With AM05, we obtain for the (110) surface of zinc-blende SiGe (space group F-43m) (9.8 Å film, hydrogen-capped) an ionization energy of 4.4 eV. Calculations on the (11-20) surface of rhombohedral GaBP<sub>2</sub> (space group R3m) (3.5 Å thin film) with LDA yield an ionization energy of 5.8 eV. With LDA, we obtain for a two-dimensional structure of monoclinic ordered Sn<sub>0.75</sub>Ge<sub>0.25</sub>S<sub>0.25</sub>Se<sub>1.75</sub> (space group Pm) (1 ML) an ionization energy of 6.1 eV. Calculations on the (11-20) surface of rhombohedral ZrSiC<sub>2</sub> (space group R3m) (6.6 Å thin film) with PBEsol yield an ionization energy of 3.7 eV.